DFT results

At the r2SCAN+rVV10 level, Br1 S1 Sc1 [Pmmn] shows a bulk modulus B_0 of 29 GPa.
At the DFT-r2SCAN level, Al1 La1 Pt1 [Pnma] shows a volume of 21.8 Å³ per atom.
At the r2SCAN+rVV10 level, Bi2 C1 Th2 [R-3m] shows a formation enthalpy of -0.35 eV per atom.
At the DFT-r2SCAN level, a Ca1 Pt1 Te8 Y8(2-1-16) slab [R-3] (remark: on (2−1−16)) shows a r2SCAN H2(g) dissociative chemisorption barrier of 0 eV.
At the DFT-r2SCAN level, a neutral vacant N site in Ca1 N27 Nb6 Zr20 [C2/m] (μ_N at the N-rich limit) shows a defect formation enthalpy ΔH_f of 2.17 eV.
According to DFT-r2SCAN, Ni5GaAs [P4/mmm] has a volume of 11.9 Å³ per atom.
According to r2SCAN+rVV10, TaCu3Po4 [P-43m] has a bulk modulus B_0 of 36 GPa.
At the DFT-r2SCAN level, Ag1 O1 P1 Th1 [R-3m] shows a calculated VBM–CBM gap of 1.29 eV.
According to DFT-r2SCAN, CoSc9Al2Ta3Nb9O48 [P1] (remark: the magnetic order is undecided) has a net spin moment of 0.06 μ_B/atom.
According to r2SCAN+rVV10, K7 S18 Sc15 [P31m] has a formation enthalpy of -1.87 eV per atom.
At the DFT-r2SCAN level, Al1 Mg1 Na1 P2 [P21/c] shows a net spin moment of 0.00 μ_B/atom.
At the r2SCANh level, Ba7 Nb16 Ni1 O48 [P1] shows a density of 5.47 g/cm3.